First-principles data

rev-vdW-DF2 run on adsorbed O atom on Rh(111) finished: shortest O–Rh bond length between adsorbate and surface = 1.98 angstrom